DFT results

Compound & Space group & System & Theory & Remark & Result \\
\hline
CoPt3 & Pm-3m & Sn substituting for Co, 1 in 8 & PBEsol & - & density of electronic states g(E) within roughly 0.4 eV on either side of the Fermi level 1.282 states/eV per atom; spin polarisation in the vicinity of the Fermi level -41.34 %; net spin magnetization integrated over the cell 20.21 Bohr magnetons; largest local magnetic moment (spin contribution) 1.993 Bohr magnetons \\
SrAuSbTe3 & P2_1/m, #11 & (010) slab, d_slab = 6.6 Å & HSE06 & - & electron affinity 3.59 eV \\
intermetallic Co2Pd2Ni3 & Imm2, #44 & (110) slab, d_slab = 10.4 Å & SOGGA & - & net magnetization 0.93 Bohr magnetons per atom \\
intermetallic Ru3Ni2Cu & C2, #5 & - & PET-OMat-S (machine-learned potential) & - & bulk modulus K 222 GPa \\
intermetallic VFe2Pt3 & P4/mmm, #123 & (101) slab, d_slab = 10.5 Å & PET-OMat-S (machine-learned potential) & - & surface energy σ 2.18 J/m2 \\
intermetallic CrIr3 & Pm-3m, #221 & Nb at the Ir position, x_Nb = 16.7% & LDA & - & density of electronic states g(E) within roughly 0.4 eV on either side of the Fermi level 0.914 states/eV per atom; spin polarisation in the vicinity of the Fermi level 19.18 %; net spin magnetization integrated over the cell 1.41 Bohr magnetons; largest local magnetic moment (spin contribution) 0.909 Bohr magnetons \\
Ga6PAs5 & Pm & Zn substituting for Ga (site 3 of 6), 1 in 12 & r2SCAN & doubtful & substitution energy E_sub 0.77 eV \\
intermetallic Ca2Au4AgAl3 & C222, #21 & Cu at the Au position (site 2 of 3), substituted fraction x = 1/12 & r2SCAN & - & density of electronic states g(E) within roughly 0.4 eV on either side of the Fermi level 0.387 states/eV per atom \\